DFT results

hybrid DFT (HSE06) gives the neutral cadmium self-interstitial (Cd_{i}) in cadmium mercury telluride Cd4Hg3Te7 [#44] (periodic cell with 28 atoms) a computed HOMO-LUMO gap of 0.000 eV.
AM05 gives a nitrogen-for-oxygen substitution (N_{O}) in silver palladium oxide Ag2PdO2 [#71] (with 25% nitrogen) a computed HOMO-LUMO gap of 0.000 eV.
rVV10 predicts that In7NiSe8 [Cm] (far pair) (remark: doubtful: the moment doesn't fit the electron count, so bands are partly filled on this k-mesh) has a computed HOMO-LUMO gap of 0.000 eV.
AM05 predicts that a carbon-for-arsenic substitution (C_{As}) (site 5 of 8) in indium gallium aluminum arsenide In2Ga3Al3As8 [#160] (with 4.17% carbon) has a computed HOMO-LUMO gap of 0.000 eV.
vdW-DF3-opt2 gives chalcopyrite SnCdAs2 (remark: doubtful: the k-points may have missed a band edge, or a crossing of bands) a computed HOMO-LUMO gap of 0.038 eV.
DFT-PBEsol gives Si substituting for P (next to 2 Al and 2 B) in Al3BP3As [Pmm2] (1 in 12) (remark: doubtful: the moment doesn't fit the electron count, so bands are partly filled on this k-mesh) a computed HOMO-LUMO gap of 0.000 eV.
HISS gives a selenium-for-bromine substitution (Se_{Br}) in a sheet of LaBrI2 (on 1 of 8 sublattice sites) a computed HOMO-LUMO gap of 2.129 eV, a total magnetization of the cell of 1 μ_B and a maximum atom-resolved spin moment of 0.710 μ_B.
HSE12 predicts that a neutral Ti-on-Te antisite in a sheet of ZrTiSe2Te2 (36-atom cell) has a computed HOMO-LUMO gap of 0.334 eV.
DFT-PBEsol gives a silicon-for-arsenic substitution (Si_{As}) (site 3 of 5) in Al2B4PAs5 [#8] (on 1 of 15 sublattice sites) a computed HOMO-LUMO gap of 0.000 eV.
hybrid DFT (HSE06) predicts that a platinum-for-zinc substitution (Pt_{Zn}) in wurtzite ZnSe (on 1 of 18 sublattice sites) has a computed HOMO-LUMO gap of 1.039 eV, a total magnetization of the cell of 2 μ_B and a maximum atom-resolved spin moment of 0.951 μ_B.
hybrid DFT (HSE06) predicts that an iodine-for-tellurium substitution (I_{Te}) (site 2 of 2) in a sheet of Mo5S7SeTe2 (with 16.7% iodine) has a computed HOMO-LUMO gap of 0.844 eV, a total magnetization of the cell of 1 μ_B and a maximum atom-resolved spin moment of 0.634 μ_B.
DFT (LDA) gives a neutral F interstitial in Bi2InSb3Te9 [P3m1] (45-atom cell) a computed HOMO-LUMO gap of 0.000 eV.
DFT (LDA) gives Cl substituting for Te in ScSbTe [I4/mmm] (1 in 10) a computed HOMO-LUMO gap of 0.000 eV.
r2SCAN+D3(BJ)-ATM+SOC gives a bismuth-for-silicon substitution (Bi_{Si}) in hafnium palladium silicide HfPdSi [#62] (on 1 of 8 sublattice sites) a computed HOMO-LUMO gap of 0.000 eV.
DFT-PBEsol gives C substituting for N (site 2 of 5) in Sc7InN8 [Pmmm] (1 in 16) a computed HOMO-LUMO gap of 0.000 eV.
hybrid DFT (HSE06) predicts that a germanium-for-bismuth substitution (Ge_{Bi}) (site 1 of 2) in BiAs2S4 [#1] (on 1 of 4 sublattice sites) has a computed HOMO-LUMO gap of 0.714 eV, a total magnetization of the cell of 1 μ_B and a maximum atom-resolved spin moment of 0.193 μ_B.
hybrid DFT (HSE06) gives a neutral As vacancy (site 3 of 3) in Ga7As6Sb [I-4m2] (28-atom cell) a computed HOMO-LUMO gap of 0.000 eV.
CAM-B3LYP gives a silver-for-niobium substitution (Ag_{Nb}) in gadolinium niobium oxide GdNbO4 [#15] (on 1 of 4 sublattice sites) a computed HOMO-LUMO gap of 4.871 eV, a total magnetization of the cell of 28 μ_B and a maximum atom-resolved spin moment of 6.845 μ_B.
DFT-PBEsol gives a neutral oxygen vacancy (V_{O}) (next to 1 Fe and 3 Ti) in iron titanium oxide FeTi2O5 [#2] (periodic cell with 32 atoms) (remark: doubtful: the moment doesn't fit the electron count, so bands are partly filled on this k-mesh) a computed HOMO-LUMO gap of 0.000 eV.
hybrid DFT (HSE06) predicts that Al5Ga3N7P [#156] has a computed HOMO-LUMO gap of 0.000 eV.
hybrid DFT (HSE06) gives a neutral phosphorus vacancy (V_{P}) (next to 1 Al and 3 In) in indium aluminum phosphide In2AlP3 [#21] (periodic cell with 24 atoms) a computed HOMO-LUMO gap of 0.000 eV.
RS-DDH gives a phosphorus-for-sulfur substitution (P_{S}) in Na2HSI [#11] (on 1 of 8 sublattice sites) a computed HOMO-LUMO gap of 2.799 eV and a total magnetization of the cell of 1 μ_B.
M06-SX gives a gold-for-nickel substitution (Au_{Ni}) in hexagonal perovskite NiBaO3 (on 1 of 6 sublattice sites) a computed HOMO-LUMO gap of 1.779 eV, a total magnetization of the cell of 1 μ_B and a maximum atom-resolved spin moment of 0.446 μ_B.
hybrid DFT (HSE06) predicts that Al substituting for In (site 2 of 4) in In4NAs3 [P21] (1 in 16) has a computed HOMO-LUMO gap of 0.037 eV.
r2SCAN+D3(BJ) gives a selenium-for-arsenic substitution (Se_{As}) (site 2 of 2) in In4P2AsSb [#38] (on 1 of 4 sublattice sites) a computed HOMO-LUMO gap of 0.000 eV.
GW (G0W0@HSE06) gives a germanium-for-bismuth substitution (Ge_{Bi}) (8-fold site) in Bi3O4Br [#123] (on 1 of 12 sublattice sites) a computed HOMO-LUMO gap of 1.370 eV.
hybrid DFT (HSE06) predicts that a beryllium-for-tellurium substitution (Be_{Te}) in TeO3 [#167] (on 1 of 8 sublattice sites) has a computed HOMO-LUMO gap of 1.137 eV, a total magnetization of the cell of 4 μ_B and a maximum atom-resolved spin moment of 0.595 μ_B.
DFT-PBEsol gives a silicon-for-gallium substitution (Si_{Ga}) (site 1 of 3) in indium gallium aluminum antimonide In3Ga3Al2Sb8 [#8] (on 1 of 9 sublattice sites) a computed HOMO-LUMO gap of 0.000 eV.
DFT-PBEsol predicts that an indium-for-gallium substitution (In_{Ga}) (site 1 of 4) in Al4Ga4NP7 [#1] (on 1 of 8 sublattice sites) (remark: doubtful: it relaxed to a cell whose proportions differ from the given one's by over 8%) has a computed HOMO-LUMO gap of 0.177 eV.
hybrid DFT (HSE06) gives a neutral oxygen vacancy (V_{O}) (site 3 of 4) in Pb2UTeO8 [#14] (periodic cell with 24 atoms) a computed HOMO-LUMO gap of 1.028 eV, a total magnetization of the cell of 2 μ_B and a maximum atom-resolved spin moment of 1.107 μ_B.
r2SCAN+rVV10 gives Pb2CdSe2Te [Immm] a computed HOMO-LUMO gap of 0.000 eV.
DFT (r2SCAN) predicts that a bismuth-for-selenium substitution (Bi_{Se}) (next to 3 Cu and 1 Mn) in copper manganese tungsten selenide Cu6MnWSe8 [#115] (on 1 of 16 sublattice sites) has a computed HOMO-LUMO gap of 0.000 eV.